Calculated properties

1. orthorhombic magnesium platinum silicide MgPtSi (Pnma): PBEsol electronic DOS in a window of about ±0.4 eV centered on the Fermi energy 0.302 states/eV per atom
2. V3ZrS8 (R-3m), on the lattice of Hf3ZrS8: HSE06+D3(BJ) net spin moment 0.25 Bohr magnetons per atom
3. HfTi2S2Se4 (P3m1): LDA (remark: doubtful: it includes the strain energy of another functional's geometry) E_form -1.30 eV per atom
4. TaCu2Al5 (I4/mmm), at 6 GPa: PBEsol B0 155 GPa